crystal  space group  system  method  remark  result
15R-zinc monosulfide  -  free carriers (electrons)  r2SCAN + spin-orbit coupling  -  thermopower at 900 K for a doping level of 1e+18 cm⁻³ -433 μV K⁻¹
cubic Sc12MgCo6  No. 204  -  r2SCAN  -  energy width of the spin-wave spectrum 296 meV
tetragonal MnZn2Ga  No. 123  -  r2SCAN + spin-orbit coupling  -  magnetocrystalline anisotropy coefficient 0.086 MJ/m³; magnetocrystalline anisotropy (MCA) 0.030 meV per magnetic atom; anisotropy field 0.33 T
CrSiAsO  Pmc21  -  r2SCAN  -  magnetization M 0.00 μ_B/atom
Hf5TiFe4  P4/mmm  -  r2SCAN  -  ħω_p 2.82 eV; root-mean-square Fermi velocity 3.63 ×10⁵ m/s; product of resistivity and mean free path 24.8 ×10⁻¹⁶ Ω m²; minimum unscreened plasma frequency 1.45 eV; ωp,max 3.30 eV; ρλ product along the best axis 18.4 ×10⁻¹⁶ Ω m²
rhombohedral La6IO12  No. 148  -  r2SCAN  -  number of electrons in occupied 5d states per La atom 1.1; VBM-referenced center of mass of the occupied La 5d partial DOS -3.35 eV; number of electrons in occupied 4f states per La atom 0.2; VBM-referenced center of mass of the occupied La 4f partial DOS -2.42 eV; number of electrons in occupied 5p states per I atom 1.9; VBM-referenced center of mass of the occupied I 5p partial DOS -7.00 eV
2H-MoSeS  P63mc  -  HSE06 + spin-orbit coupling  -  undoped a-axis Seebeck coefficient at 600 K -132 μV K⁻¹; intrinsic Scc(900 K) -164 μV K⁻¹
rhombohedral IrPd2Sn4  No. 166  -  r2SCAN  -  electric field gradient Vzz at Ir -18.9 ×10²¹ V/m²; Ir-site field-gradient asymmetry parameter 0.00; absolute value of the nuclear quadrupole coupling constant of iridium 372 MHz; highest NQR transition frequency for Ir 186 MHz
CaLa2Au6  P6/mmm  -  r2SCAN  -  electric field gradient Vzz at Au 32.7 ×10²¹ V/m²; Au-site field-gradient asymmetry parameter 0.21; absolute value of the nuclear quadrupole coupling constant of gold 432 MHz; highest NQR transition frequency for Au 218 MHz
KSn4(PO4)3  R3c  at 300 K  r2SCAN  -  percent of heat-carrying phonon scattering due to four-phonon processes 13; off-diagonal contribution to lattice thermal conductivity in percent 22
C5N2S3Cl3  P21/c  -  r2SCAN+rVV10  -  volume per atom 17.1 Å3/atom
R-3m B13C2(0001) on Ibam SiSe2(100)  -  -  r2SCAN+rVV10  -  interface dipole 0.40 eV
monoclinic Au2NpBr6  No. 15  -  r2SCAN+rVV10  -  number of electrons in occupied 5d states per Au atom 9.7; VBM-referenced center of mass of the occupied Au 5d partial DOS -2.22 eV; number of electrons in occupied 6d states per Np atom 2.2; number of electrons in occupied 5f states per Np atom 3.9; VBM-referenced center of mass of the occupied Np 5f partial DOS -1.67 eV; number of electrons in occupied 4p states per Br atom 5.2
orthorhombic Na3Gd(CO3)3  No. 40  evaluated at temperature T = 300 K  r2SCAN  -  κ_lat 1.2 W m⁻¹ K⁻¹; kL (no isotope scattering) 1.2 W m⁻¹ K⁻¹; lattice thermal conductivity including grain-boundary scattering (100 nm grains) 1.1 W m⁻¹ K⁻¹; lattice thermal diffusivity 0.53 mm²/s; heat-capacity-weighted anharmonic phonon linewidth as a percentage of frequency 4.4
V4MoMn  P4/mmm  -  r2SCAN + spin-orbit coupling  -  magnetocrystalline anisotropy coefficient -0.039 MJ/m³; magnetocrystalline anisotropy (MCA) -0.0065 meV per magnetic atom
rhombohedral ScInO3  No. 148  In_i center, under the most favorable growth conditions for the defect  r2SCAN with HSE06 band edges  further charges may be stable  ΔHf (EF = E_VBM + Eg/2) 1.33 eV
tetragonal Cs2PdF5  No. 123  -  r2SCAN shifted to the HSE06 gap  -  Abbe's number 4.1
rhombohedral Ca2HgOsO6  No. 146  -  r2SCAN  -  absolute value of the nuclear quadrupole coupling constant of osmium 452 MHz; highest NQR transition frequency for Os 244 MHz
monoclinic CaAg2NpBr8  No. 10  -  r2SCAN+rVV10  -  E_f -1.37 eV per atom
V4IrGaC2  P-6m2  -  r2SCAN  -  electric field gradient Vzz at Ir -17.9 ×10²¹ V/m²; Ir-site field-gradient asymmetry parameter 0.00; absolute value of the nuclear quadrupole coupling constant of iridium 353 MHz; highest NQR transition frequency for Ir 176 MHz
MnCrNbO6  P42nm  -  r2SCAN + spin-orbit coupling  -  magnetocrystalline anisotropy coefficient -0.0048 MJ/m³; magnetocrystalline anisotropy (MCA) -0.0014 meV per magnetic atom
hexagonal Ca3IrN3  No. 176  -  r2SCAN  -  electric field gradient Vzz at Ir -7.67 ×10²¹ V/m²; Ir-site field-gradient asymmetry parameter 0.00
ZnS (0001)A (P63mc) [4H polytype]/GeSb2Te4 (0001) (R-3m)  -  -  r2SCAN+rVV10 with HSE06 band edges  this method missed its lab check  CBM of ZnS relative to GeSb2Te4 1.38 eV
monoclinic HgZnF5  No. 15  -  r2SCAN  -  electric field gradient Vzz at Hg 1.80 ×10²¹ V/m²; Hg-site field-gradient asymmetry parameter 0.47; absolute value of the nuclear quadrupole coupling constant of mercury 16.9 MHz; highest NQR transition frequency for Hg 8.73 MHz